DFT results

vanadium substituting for W next to a vacancy of S in an isolated, free-standing 2H-WS2 monolayer by r²SCAN+rVV10 (remark: such values missed their lab check) → (1−/2−) defect level above the top of the valence band 2.60 eV, (1−/2−) defect level below the bottom of the conduction band -0.63 eV, CTL (-1/-2) w.r.t. vacuum -3.35 eV
amorphous In-Ga-Zn oxide (In:Ga:Zn = 1:2:1), O atom (bonded to 1 In, 2 Ga and 1 Zn; 3.53 Å from the defect) at interstitial H (charge -1; as a hydroxyl; nearest metals Ga at 2.5 Å, Ga at 2.6 Å, Ga at 2.9 Å, Ga at 3.0 Å and Zn at 3.2 Å) by r²SCAN (remark: not checked against measurements; a learned potential made the glass; metals trap two of the electrons, and in HSE06 such forms are almost never as stable as charge +1; without the cell's charged background, about 0.2 eV higher per unit of positive charge; with the core hole its sign may differ) → initial-state O 1s binding energy relative to the average for oxygen in the defect-free film 0.20 eV, initial-state O 1s core-level binding energy shift relative to the same atom in the defect-free structure 0.05 eV
clean (001)-oriented C54 TiSi2 surface, C atom (bonded to O and 2 C) of intact adsorbed acetylacetone (enol), coverage = 0.64/nm2 by r²SCAN+rVV10 (remark: the thin slab distorts; the surface is metastable, as it has a lower form) → bonded C–O distance 1.32 Å, minimum bond distance r_min(C–C) 1.35 Å, longest C–C bond length 1.50 Å, vertical distance above the highest heavy atom of the adsorbate-free surface 3.0 Å
C in place of one Ni atom in the top plane of the ferromagnetic Ni(111) surface, C relaxes off the site by rev-vdW-DF2 → Δz of C from the topmost clean-surface atoms (positive outward) -0.78 Å, shift of C from its lattice site 1.56 Å, d_min(C–Ni) 1.81 Å, Bader net atomic charge Q(C) -0.62 e, change in the slab's magnetic moment -3.0 μB, maximum relaxation distance of any host atom 0.16 Å
one Al atom adsorbed on free-standing monolayer h-BN with a six-atom (one-ring) hole whose 6 rim atoms are each capped by one H by r²SCAN+rVV10 (remark: not checked against measurements) → through-plane migration barrier across the sheet from the landing site 1.00 eV
gas-phase dissociative electron attachment e⁻ + aniline → Ph + NH2⁻ by ωB97M-V//ωB97X-D3(BJ) (remark: not checked against measurements) → Eth (thermochemical, 0 K) 3.81 eV
amorphous InGaZnO4, Ga atom (with a share of the trapped electrons; neighbours O at 1.89, 1.93 and 1.93 Å; nearest metal In at 2.64 Å; 3.13 Å from the defect) at interstitial H (charge -1; as a hydroxyl; nearest metals Ga at 2.4 Å, Zn at 2.6 Å, In at 2.8 Å, Ga at 3.1 Å and Zn at 3.3 Å) by LAK ΔSCF on r²SCAN geometries (remark: not checked against measurements; a learned potential made the glass; metals trap two of the electrons, and in HSE06 such forms are almost never as stable as charge +1; includes a lasting rearrangement of the glass; without the cell's charged background, about 0.2 eV higher per unit of positive charge) → Ga 2p core-level binding energy shift relative to the Ga average in the defect-free film -0.20 eV
the reaction CH3CH(CH3)NCHCNCH(CH3)CH3* → CH3CH(CH3)NCHCNC(CH3)CH3* + H* on Si-terminated NiSi2(111) by rev-vdW-DF2 (remark: this method missed its lab check) → activation energy from the adsorbed reactant 0.66 eV
monoclinic zirconium dioxide, complex of a substitutional F impurity at the O site and interstitial H, S = 1/2 center of charge +1 and roughly C1 symmetry, on the O site coordinated by 3 Zr at 2.09 Å on average by DD-PBE0 on HSE06 geometries (remark: this charge is never the stable one) → total fluorine spin population 0.01 electrons, total hydrogen spin population 0.01 electrons, total oxygen spin population 0.31 electrons, total zirconium spin population 0.67 electrons
OH-terminated amorphous Al2O3 (7.2 OH nm⁻²), bis(tert-butylimido)bis(dimethylamido)molybdenum adsorbed on a full inhibitor layer of bis(dimethylamino)dimethylsilane (bound by SiMe2(NMe2)2 + H* → SiC4H12N* + C2H7N; 1.8 per nm²), less one molecule per cell,, slab cell with a surface area of 1.11 nm² by transition-state theory on HSE06-D3(BJ)//r²SCAN+rVV10 (remark: not checked against measurements; crowded by its periodic images; it binds more strongly between the inhibitors; one patch of a glass that a learned potential made; rates may be too high at low temperature; the slab has a lower form; with estimated vibrations) → activation energy for molecular desorption from the Arrhenius equation at 250 °C 1.25 eV, log10[k_des,mol (s⁻¹)] at 150 °C 4.8, log10[k_des,mol (s⁻¹)] at 250 °C 7.7, log10[k_des,mol (s⁻¹)] at 350 °C 9.6
Sn-doped antipolar orthorhombic Pbca ZrO2 with 3.12% of the cation sites occupied by Sn, fully relaxed Zr31SnO64 supercell, one special quasi-random structure by r²SCAN+rVV10 → cell volume normalized per cation site 33.61 Å3
substitutional Pt at a site 1.4 Å below the Mo(100) surface by RPBE on rescaled rev-vdW-DF2 geometries (remark: the same calculation in rev-vdW-DF2 missed its lab check on pure metals) → substitution energy of Pt for Mo relative to bulk Pt and bulk Mo 0.05 eV, segregation energy ΔE_seg referenced to a like site 4.6 Å beneath the surface (negative values favour this site) -0.14 eV
isolated neutral O–As atom pair, lowest state found, impact parameter b = 0, vs. Ecm by scalar-relativistic r²SCAN (remark: not checked against measurements) → minimum approach distance at an energy of 1 eV 1.274 Å, minimum approach distance at an energy of 3 eV 1.237 Å, minimum approach distance at an energy of 10 eV 1.149 Å, minimum approach distance at an energy of 30 eV 1.015 Å, minimum approach distance at an energy of 100 eV 0.817 Å, minimum approach distance at an energy of 300 eV 0.603 Å
amorphous In-Ga-Zn oxide (In:Ga:Zn = 2:1:1), O atom (bonded to 1 In, 1 Ga and 2 Zn; 2.91 Å from the defect) at interstitial H (charge +1; as a hydroxyl; nearest metals Zn at 2.2 Å, Ga at 2.4 Å, Zn at 2.4 Å, In at 2.6 Å and In at 2.8 Å) by LAK on r²SCAN geometries (remark: such values missed their lab check; a learned potential made the glass; the sign means little, as η is near 1) → ¹⁷O QCC (C_Q) 2.57 MHz
isolated neutral Mn–Ga atom pair, lowest state found, impact parameter b = 0, vs. Ecm by scalar-relativistic CCSD(T) (remark: not checked against measurements; less sure, as one determinant describes the pair poorly) → minimum approach distance at an energy of 30 eV 1.268 Å
step in which adsorbed CHCCHCHCHCHO and adsorbed O react to give adsorbed CHCCHCCHCHO and adsorbed OH on Ru(0001) by optB88-vdW//rev-vdW-DF2 (remark: not checked against measurements) → reaction energy with each species adsorbed separately 0.45 eV
dimerized Si(100) slab (2×1 reconstruction, one terminal Cl per dimer atom), band of the Si-Cl stretch of Cl bonded to Si (mixed with the motion of the slab's own bonds; the lower in wavenumber of 2 such; 7 modes per cell), A_cell = 1.2 nm² by PBEsol → average length of the stretching bonds 2.062 Å
gaseous IrBr(CO)3⁻, doublet, anion of: bromotricarbonyliridium by ωB97X-D3(BJ) → zero-point energy EZP 0.679 eV, min. harmonic vib. freq. 18 cm-1, maximum harmonic wavenumber ν̃_max 2095 cm-1
an isolated pair of neutral S and Co atoms, lowest electronic state found by scalar-relativistic r²SCAN → ε_HOMO(R = 0.5 Å) -5.38 eV, ε_HOMO(R = 0.6 Å) -6.14 eV, ε_HOMO(R = 0.7 Å) -5.16 eV, ε_HOMO(R = 0.8 Å) -4.78 eV, ε_HOMO(R = 0.9 Å) -4.52 eV, ε_HOMO(R = 1 Å) -5.11 eV
decomposition of adsorbed CH3NH to adsorbed CH3 and adsorbed NH on Ni/Si-terminated NiSi(111) by optB88-vdW//rev-vdW-DF2 (remark: the same calculation in rev-vdW-DF2 missed its lab check) → activation energy from the adsorbed reactant 1.96 eV
cubic cerium dioxide, substitutional In impurity at the Ce site, using elemental reference phases for the atomic chemical potentials by HSE06 (remark: a hybrid suits this metal reservoir poorly; not checked against measurements) → formation energy ΔEf with the Fermi level at the center of the bandgap 8.61 eV, lowest-formation-energy charge state at midgap -1 e, ΔEf(q = +2) with the Fermi energy at the VBM 6.42 eV, ΔEf(q = +1) with the Fermi energy at the VBM 7.44 eV, ΔEf(q = -1) with the Fermi energy at the VBM 10.42 eV
substitutional N on one Se site with an adjacent Se vacancy on the opposite side of free-standing monolayer 2H-MoSe2 by rev-vdW-DF2 (remark: not checked against measurements) → association energy (neutral pair from neutral constituents, > 0 is attractive) 0.88 eV
amorphous oxide of Ga and Zn in the atomic ratio 1:2, Zn atom (bonded to 4 O; 3.26 Å from the defect) at interstitial H (charge -1; as a hydroxyl; nearest metals Zn at 2.5 Å, Zn at 2.7 Å, Zn at 2.8 Å, Ga at 2.9 Å and Ga at 3.0 Å) by LAK on r²SCAN geometries (remark: such values missed their lab check; a learned potential made the glass; it may ionize in a larger cell; metals trap two of the electrons, and in HSE06 such forms are almost never as stable as charge +1) → ⁶⁷Zn quadrupolar coupling constant C_Q 23.7 MHz
dissociative electron attachment to gas-phase GaHF2 yielding GaF2⁻ + H by PBE0-D3(BJ)//ωB97X-D3(BJ) (remark: not checked against measurements) → Eth (thermochemical, 0 K) 0.46 eV
amorphous oxide of In and Ga in the atomic ratio 1:2, H atom (neighbours Ga at 2.11 Å (which has 4 O); nearest O at 2.28 and 2.28 Å) with the most spin in its sphere at interstitial H (charge 0; as H on metal; nearest metals Ga at 2.1 Å, Ga at 2.5 Å, In at 2.5 Å, Ga at 2.6 Å and Ga at 3.1 Å) by LAK on r²SCAN geometries (remark: a learned potential made the glass; this form is never the stable one in HSE06) → Ns↑ − Ns↓ in the atom's PAW sphere 0.330 electrons
surface-hydroxylated m-HfO2(-111) (2.3 OH_t and 2.3 OH_br per nm²), surface Hf atom (bonded to 6 O, and to N of the adsorbate; 1.9 Å below the adsorbate-free surface's top heavy atom) beside intact adsorbed NF3, coverage = 0.76/nm2 by r²SCAN+rVV10 (remark: at best metastable, as a reacted form is lower) → d_min(Hf–O) 2.00 Å, Hf-O bond length (max) 2.24 Å, Hf(surface)-N(adsorbate) bond distance 2.71 Å
Mo single atom on defective free-standing 1H-WSe2 monolayer with a four-atom vacancy (1 W + 3 neighbouring Se) cut from the upper side, transition-state structure for through-plane migration across the sheet by r²SCAN+rVV10 → signed height from the midplane of the layer, positive above -0.70 Å, QTAIM charge of Mo 0.68 e, Mo magnetic moment (Hirshfeld) 0.39 Bohr magnetons, total spin moment M_tot 0 Bohr magnetons, minimum Mo–Se distance 2.44 Å, minimum Mo–W distance 2.55 Å
Zr9Pt11 in #87, r2SCAN-relaxed structure by HSE06 + Boltzmann transport with a constant relaxation time (remark: the same calculation in r2SCAN missed its lab check on Hall coefficients for a constant mean free path; the mean Hall coefficient's sign depends on the scattering that is assumed) → ordinary low-field Hall coefficient RH for B ∥ a at 295 K (negative for electrons) -2.56 ×10⁻¹⁰ m³/C, ordinary weak-field Hall coefficient at 295 K with the field along the c axis (negative for electron-like carriers) 8.98 ×10⁻¹⁰ m³/C, ordinary Hall coefficient R0 in the weak-field limit at 295 K, averaged over directions (negative for electron-like carriers) 1.28 ×10⁻¹⁰ m³/C
the gas-phase dissociative ionization e⁻ + SnMeF2 → SnF2 + CH3⁺ + 2 e⁻ by r²SCAN-D4//ωB97X-D3(BJ) (remark: not checked against measurements) → Eth (thermochemical, 0 K) 10.90 eV
cleavage of the Zr–O bond by aqueous OH⁻ in the Zr(OH)3-OZr(OH)3 cluster model of ZrO2, 3 more waters included explicitly, 1 mol dm⁻³ etchant, proceeds by hydrolysis by PBE0-D3(BJ)/SMD//B3LYP-D4 (remark: this method missed its lab check; the change with temperature is unreliable; the metal has fewer neighbors than in many solids, so may react far more easily than its film; the metal may hold too few waters; ωB97M-V's barriers on metals are below measured ones; forms with a further bridge, which can be much lower, were left out) → log₁₀(k_TST/s⁻¹) per bond (80 °C, [etchant] = 1 M) 6.7
reaction IrH(CO)4(g) + 9/2 H2O2(g) → Ir(s) + 4 CO2(g) + 5 H2O(g) by rev-vdW-DF2 (remark: this method missed its lab check, putting depositions too far uphill) → reaction energy without zero-point or thermal corrections -15.96 eV, Gibbs free energy change at 200 °C for gaseous reactants and products each at 1 bar -17.79 eV, Gibbs free energy change at 300 °C for gaseous reactants and products each at 1 bar -18.18 eV, Gibbs free energy change at 400 °C for gaseous reactants and products each at 1 bar -18.55 eV
gas-phase dissociative electron attachment e⁻ + Ta(NtBu)(OH) → Ta(NtBu)⁻ + OH by ωB97M-V//ωB97X-D3(BJ) (remark: not checked against measurements; spin-contaminated) → Eth (thermochemical, 0 K) 4.71 eV